formula, space group, system, theory, remark, net spin moment [μB per atom]
rhombohedral RuLaSrBaO6, #146, -1.5% uniaxial strain along [11-20], SCAN0, not the ground state, 0.30